| formula | case | theory | remark | Gibbs adsorption energy within the harmonic approximation at 200 °C and 10 Pa [eV] | Gibbs adsorption energy within the harmonic approximation at 300 °C and 10 Pa [eV] | Gibbs adsorption energy within the harmonic approximation at 400 °C and 10 Pa [eV] |
|---|---|---|---|---|---|---|
| Al(CH3CH(CH2)CH3)2(acac) adsorbate on the (Al,Sc)-terminated Al3Sc(111) slab | acac: acetylacetonate | rev-vdW-DF2 | this method missed its lab check on binding energies | -0.02 | 0.32 | 0.66 |